Computed values

Calculations on S substituting for I (site 2 of 2) in Na2GaI3 (Immm) (1 in 27) with LDA (remark: doubtful: the moment doesn't fit the electron count, so bands are partly filled on this k-mesh) yield a total spin moment per cell of 0.673 Bohr magnetons and a largest local magnetic moment (spin contribution) of 0.100 Bohr magnetons.
With r2SCAN, we obtain for the ordered Mg0.2Zn0.8Rh (110) surface (P4/mmm) (8.5 Å thick film) a workfunction of 4.69 eV.